Sn(SO$_4$)$_2$ (tin(IV) sulfate) in P2$_1$/c, monoclinic was studied in r2SCAN meta-GGA, where its minimum sulfur–oxygen bond distance d$_{min}$ equals 1.41 Å and its minimum tin–oxygen bond distance d$_{min}$ equals 2.03 Å. quadruple perovskite CdCu$_3$Fe$_4$O$_{12}$ was studied in r²SCAN+U, where its minimum copper–oxygen bond distance d$_{min}$ equals 1.85 Å, its minimum iron–oxygen bond distance d$_{min}$ equals 1.98 Å and its minimum cadmium–oxygen bond distance d$_{min}$ equals 2.62 Å. MnIrO4 in P21/c was studied in r²SCAN+U, where its minimum manganese–oxygen bond distance d$_{min}$ equals 1.90 Å and its minimum iridium–oxygen bond distance d$_{min}$ equals 1.93 Å. Within r2SCAN meta-GGA, BeCu$_2$GeSe$_4$ in I-42m, tetragonal is found to have a minimum beryllium–selenium bond distance d$_{min}$ of 2.27 Å, a minimum copper–selenium bond distance d$_{min}$ of 2.38 Å and a minimum germanium–selenium bond distance d$_{min}$ of 2.42 Å. Within r2SCAN meta-GGA, huntite (C$_4$CaMg$_3$O$_{12}$) is found to have a minimum carbon–oxygen bond distance d$_{min}$ of 1.28 Å, a minimum magnesium–oxygen bond distance d$_{min}$ of 2.03 Å and a minimum calcium–oxygen bond distance d$_{min}$ of 2.40 Å. HfAu8 in I4/mmm was studied in r2SCAN meta-GGA, where its minimum hafnium–gold bond distance d$_{min}$ equals 2.89 Å and its d$_{NN}$(Au–Au) equals 2.90 Å. MgNiIrSn in I-4m2 was studied in r2SCAN meta-GGA, where its minimum magnesium–iridium bond distance d$_{min}$ equals 2.72 Å, its minimum magnesium–nickel bond distance d$_{min}$ equals 2.72 Å and its minimum nickel–tin bond distance d$_{min}$ equals 2.72 Å. Within r2SCAN meta-GGA, La2MgSn8 in P4/mmm is found to have a minimum magnesium–tin bond distance d$_{min}$ of 3.01 Å, a minimum lanthanum–tin bond distance d$_{min}$ of 3.35 Å and a d$_{NN}$(Sn–Sn) of 3.35 Å. Cs5GeAs3 in Pnma was studied in r²SCAN+rVV10, where its minimum germanium–arsenic bond distance d$_{min}$ equals 2.36 Å, its minimum cesium–arsenic bond distance d$_{min}$ equals 3.54 Å and its d$_{NN}$(Cs–Cs) equals 3.73 Å. Cl$_4$LiSc in P2/m, monoclinic was studied in r²SCAN+rVV10, where its minimum scandium–chlorine bond distance d$_{min}$ equals 2.44 Å and its minimum lithium–chlorine bond distance d$_{min}$ equals 2.53 Å. La$_6$Pd$_2$Ru in P2$_1$/c, monoclinic was studied in r2SCAN meta-GGA, where its minimum lanthanum–ruthenium bond distance d$_{min}$ equals 2.77 Å and its minimum lanthanum–palladium bond distance d$_{min}$ equals 2.97 Å. Within r2SCAN meta-GGA, BiLaNi$_2$Sb in P4/nmm, tetragonal is found to have a minimum nickel–antimony bond distance d$_{min}$ of 2.49 Å, a minimum nickel–bismuth bond distance d$_{min}$ of 2.65 Å and a minimum lanthanum–nickel bond distance d$_{min}$ of 3.24 Å. Au$_2$CaSb$_2$ in P2$_1$/m, monoclinic was studied in r²SCAN+rVV10, where its minimum gold–antimony bond distance d$_{min}$ equals 2.65 Å and its minimum calcium–gold bond distance d$_{min}$ equals 3.00 Å. Within r2SCAN meta-GGA, In$_2$K$_3$O$_6$Y in C2/m, monoclinic is found to have a minimum indium–oxygen bond distance d$_{min}$ of 2.23 Å, a minimum yttrium–oxygen bond distance d$_{min}$ of 2.29 Å and a minimum potassium–oxygen bond distance d$_{min}$ of 2.69 Å. Au$_{17}$Sr$_2$ in R-3m, rhombohedral was studied in r2SCAN meta-GGA, where its d$_{NN}$(Au–Au) equals 2.78 Å and its minimum strontium–gold bond distance d$_{min}$ equals 3.33 Å. Ac$_2$P$_6$Sr$_3$U in C2/m, monoclinic was studied in r²SCAN+rVV10, where its minimum uranium–phosphorus bond distance d$_{min}$ equals 2.71 Å, its minimum strontium–phosphorus bond distance d$_{min}$ equals 3.05 Å and its minimum actinium–phosphorus bond distance d$_{min}$ equals 3.07 Å.